Computed values

Q: What does GGA-PBEsol give for substitutional Fe on the Zn site (next to 3 Se and 1 Te) in Zn3Se2Te in C222 (site fraction 1/12)?
A: The total spin moment per cell is 4 μB and the maximum atom-resolved spin moment is 3.172 μB.

Q: What does OFR2 give for NaCl-type InP?
A: The density of states within about 0.4 eV of the Fermi energy is 0.504 states/eV per atom.

Task: estimate the HSE result for Ni6In2N in Fm-3m.
Answer: density of states within about 0.2 eV of the Fermi energy 0.242 states/eV per atom

Task: estimate the GGA-PBEsol result for substitutional Fe on the Pt site (next to 8 Pt and 4 Y) in YMnPt6 in P4/mmm (site fraction 1/24).
Answer: density of states within about 0.4 eV of the Fermi energy 0.760 states/eV per atom, spin polarization near the Fermi level 10.16 %, total spin moment per cell 19.36 μB and maximum atom-resolved spin moment 3.791 μB

Task: estimate the MS0 result for substitutional Lu on the Mo site in α-MoB2 (12.5% Lu doping).
Answer: density of states within about 0.4 eV of the Fermi energy 0.422 states/eV per atom

Q: What does r²SCAN give for a (010) slab of Bi2InSbTe6 (thickness: approx. 10 Å, indexing: ordered cell)?
A: The density of states within about 0.2 eV of the Fermi energy is 0.503 states/eV per atom.

Q: What does HSE give for Nb substituting for Ti (7-fold site) in Ti5Se4 in I4/m (1 in 15)?
A: The density of states within about 0.4 eV of the Fermi energy is 0.511 states/eV per atom.

Task: estimate the HISS result for the (100) surface of Hf2Zr2VN5 in C2/m (13.7 Å film).
Answer: density of states within about 0.2 eV of the Fermi energy 0.126 states/eV per atom, spin polarization near the Fermi level -32.51 % and maximum atom-resolved spin moment 2.187 μB

Q: What does GAM give for a neutral vacant Rb site in Rb2Cd2OSe2 in C2/m (28-atom supercell, referenced to the pure elements) (remark: doubtful: it includes the strain energy of another functional's geometry)?
A: The E_form is 2.67 eV.

Q: What does rVV10 give for a neutral interstitial F atom in TiMo3Te8 in Pmm2 (24 atoms/cell)?
A: The density of states within about 0.4 eV of the Fermi energy is 0.394 states/eV per atom.

Task: estimate the SCAN result for a neutral vacant As site (site 1 of 6) in GaAl6As6Sb in R3m (42-atom supercell, referenced to the pure elements) (remark: doubtful: it includes the strain energy of another functional's geometry).
Answer: E_form 3.38 eV

Q: What does r²SCAN give for Br substituting for Se in chalcopyrite CuAlSe2 in I-42d (1 in 16)?
A: The unit cell dimension a is 5.639 Å, the c is 11.08 Å, the mean distance between the dopant and its 4 nearest neighbours is 3.155 Å and the relative change in mean atomic volume is 1.836 %.

Task: estimate the HSE result for the (101) facet of Sr3Ti2O6 in I4/mmm (7.6 Å thin film).
Answer: density of states within about 0.2 eV of the Fermi energy 0.368 states/eV per atom

Q: What does GGA-PBEsol give for substitutional Sr on the La site in t-LaVO4 (site fraction 1/6)?
A: The total spin moment per cell is 0.905 μB and the maximum atom-resolved spin moment is 0.056 μB.

Q: What does GGA-PBEsol give for the (010) surface of TiTaAl4 in Cmcm (18.2 Å film)?
A: The electron work function is 4.18 eV.

Task: estimate the r²SCAN result for the (11-20) facet of CsLaSTe in R3m (11.2 Å thin film).
Answer: ionization energy 4.09 eV

Q: What does LDA give for a (11-20) slab of Y4C2Te (thickness: approx. 7 Å, indexing: ordered cell)?
A: The density of states within about 0.2 eV of the Fermi energy is 0.330 states/eV per atom.

Task: estimate the HSE result for substitutional Te on the Nb site (6-fold site) in Ba5Nb4O15 in P-3m1 (site fraction 1/4).
Answer: unit cell dimension a 5.829 Å, c 11.85 Å, mean distance between the dopant and its 6 nearest neighbours 2.056 Å and relative change in mean atomic volume 1.614 %

Q: What does HSE give for substitutional Eu on the La site (site 1 of 2) in cubic La2O3 (site fraction 1/16) (remark: doubtful)?
A: The calculated largest gap near E_F is 3.602 eV.
Measurements on La2O3 (C-form, Ia-3) find an optical gap of 5.6 eV (film, onset of strong absorption, UV absorption edge).

Task: estimate the HSE result for SrPt3 in R-3m.
Answer: density of states within about 0.4 eV of the Fermi energy 0.446 states/eV per atom

Task: estimate the HSE result for ordered K0.5Na0.5SrBr3 in R3.
Answer: calculated largest gap near E_F 5.672 eV and calculated E_LUMO − E_HOMO 5.672 eV

Q: What does HSE give for the (010) facet of Cd3Se2Te in Cc (3.8 Å thin film)?
A: The calculated smallest direct gap is 2.538 eV.

Task: estimate the AM05 result for a neutral vacant Sc site in ScAgZn2 in Fm-3m (32-atom supercell, referenced to the pure elements) (remark: doubtful: it includes the strain energy of another functional's geometry).
Answer: E_form 1.83 eV

Task: estimate the r²SCAN result for Hf3ZrTi2Ge3 in Amm2.
Answer: volume 18.4 Å³ per atom

Q: What does N12 give for CaPb2SnTe4 in P2/m?
A: The calculated largest gap near E_F is 0.633 eV and the calculated E_LUMO − E_HOMO is 0.633 eV.

Q: What does LDA give for the (100) facet of LaAu2Ag2 in I4/mmm (8.0 Å thin film)?
A: The calculated band-gap energy is 0.00 eV.

Q: What does r²SCAN give for a neutral interstitial N atom in Sr3PtSn3 in P-1 (28 atoms/cell)?
A: The maximum host-atom displacement is 0.231 Å.

Task: estimate the r²SCAN result for substitutional Ga on the Al site in Cu3AlTe4 in P-43m (site fraction 1/4).
Answer: ΔE_sub 0.66 eV

Q: What does MS-PBEl give for the (110) facet of RhSn4 in Ccce (5.5 Å thin film) (remark: doubtful: it includes the strain energy of another functional's geometry)?
A: The specific surface energy is 0.55 J/m2.

Task: estimate the GGA-PBEsol result for a neutral vacant vanadium site (site 2 of 5) in V14MoIr in P4/mmm (32-atom supercell, referenced to the pure elements).
Answer: E_form 2.52 eV

Task: estimate the GGA-PBEsol result for ordered KInI0.5Br2.5 in P1.
Answer: reciprocal of the direction-averaged inverse hole effective mass 0.768 m_0 and mixing energy relative to KInI3 and KInBr3 in the R3 structure 4.135 meV/atom

Task: estimate the GGA-PBEsol result for YZr2Zn in P4mm.
Answer: lowest ω_opt(Γ) (< 0 if imaginary) 97.52 cm-1